{"compound": "NbAs2", "space_group": "C2/m", "system": "(010) surface, 5.1 Å film", "method": "PBE", "work function [eV]": 4.40}
{"compound": "PtCuAl4", "space_group": "I422, No. 97", "system": "neutral Al-site vacancy, simulation box of 24 atoms", "method": "BLYP", "density of states within about 0.4 eV of the Fermi level [states/eV per atom]": 0.380}